Computed values

Crystal, Theory, Remark, Nearest-neighbor Ti distance at the saddle point of the minimum-barrier hop [Å], "Height h at the TS of the most favorable hop, above the top atom of the clean surface [Å]", Magnitude of the adatom's Hirshfeld spin moment at the transition state of the lowest-barrier hop [μB]
rhenium adatom on titanium (0001), DFT-PBEsol, the program warned about an electronic state, 2.27, 1.51, 0.00